Simulation summary

According to r2SCAN+rVV10, RbScGeS3 in P2_1/m, #11 has a mean Bader basin volume V_Bader of Rb of 27.2 Å^3, a mean Bader basin volume V_Bader of Sc of 10.0 Å^3, a mean Bader basin volume V_Bader of Ge of 17.2 Å^3 and a mean Bader basin volume V_Bader of S of 30.9 Å^3.